Computed values

NbSi2 (niobium silicide) (P6_222, hexagonal), Pd dissolved, chemical potentials bounded by the elemental phases or spontaneous vacancy formation, competing compounds not considered | RPBE on r2SCAN geometries (remark: the same calculation in r2SCAN missed its lab check) | activation energy for Si-vacancy-mediated diffusion at equilibrium under Nb-rich conditions, referenced to the most stable site 2.09 eV | activation energy for Si-vacancy-mediated diffusion at equilibrium under Si-rich conditions, referenced to the most stable site 3.63 eV
RhSi (Pnma), dissolved Co, rich limits set by the pure elements or spontaneous vacancies, ignoring other compounds | RPBE on r2SCAN geometries (remark: the same calculation in r2SCAN missed its lab check) | activation energy for Si-vacancy-mediated diffusion at equilibrium under Rh-rich conditions, referenced to the most stable site 1.97 eV | activation energy for Si-vacancy-mediated diffusion at equilibrium under Si-rich conditions, referenced to the most stable site 6.71 eV
ZrSi2 (zirconium silicide) (Cmcm, orthorhombic), Ge dissolved, chemical potentials bounded by the elemental phases or spontaneous vacancy formation, competing compounds not considered | PBEsol on r2SCAN geometries (remark: the same calculation in r2SCAN missed its lab check) | activation energy for Si-vacancy-mediated diffusion at equilibrium under Zr-rich conditions, referenced to the most stable site 1.12 eV | activation energy for Si-vacancy-mediated diffusion at equilibrium under Si-rich conditions, referenced to the most stable site 2.26 eV